{"compound": "the aqueous cleavage of the Si-Si bond of SiH(OH)2-SiH3 (a cluster model of silicon) by NH2O⁻", "system": "3 further explicit waters, etchant at 1 mol/L, associative path", "method": "r2SCAN-D4/SMD//B3LYP-D4", "remark": "this method missed its lab check; the change with temperature is unreliable", "log10(k_Eyring/s⁻¹) per bond at 80 °C with 1 mol/L etchant": 6.7}